DFT results

compound; case; method; remark; result
non-crystalline InGaZnO4; "O atom (bonded to 1 In and 2 Ga; 2.57 Å from the defect) at interstitial H (charge -1; as H on metal; nearest metals Zn at 1.7 Å, Ga at 1.7 Å, Zn at 2.7 Å, Ga at 3.2 Å and Ga at 3.2 Å)"; r²SCAN; "such values missed their lab check; a learned potential made the glass; usually not the lowest form at this charge"; "¹⁷O quadrupolar coupling constant C_Q 5.06 MHz; asymmetry parameter η of the electric field gradient tensor 0.72"
amorphous SiO2 film surface with an areal OH density of 4.1/nm²; "reaction O-H* + Hf(NEtMe)4 → O-Hf(NEtMe)3* + HNEtMe (Hf(NEtMe)4 = tetrakis(ethylmethylamido)hafnium) at a full inhibitor layer of acetic acid (bound by AcOH + OH* → C2H3O2* + H2O; 3.4 per nm²), 1.45 nm² supercell"; ωB97M-V//r2SCAN+rVV10; "not checked against measurements; from a constrained structure, not a true saddle; one patch of a glass that a learned potential made; the slab has a lower form"; "ETS − E(separated reactants) -0.52 eV; activation energy Ea referenced to the adsorbed state 0.56 eV"
hydroxylated m-HfO2(-111) with terminal and bridging OH coverages of 2.3 and 2.3 nm⁻²; "surface Hf atom (bonded to 6 O, and to I of the adsorbate; 1.9 Å below the adsorbate-free surface's top heavy atom; one of 2 alike) beside the adsorbed product of the step O-H* + HfI4 → O-HfI3* + HI, coverage 0.76 × 10¹⁴ cm⁻²"; PBEsol ΔSCF on r2SCAN+rVV10 geometries; "its lab check passed, but had no case like this; its calibration, in a metal, may not carry over; the product may have lower forms; less sure for a transition metal in a compound"; BE(Hf 4f7/2) relative to E_vac of the surface prior to adsorption (single-line experimental calibration) 20.99 eV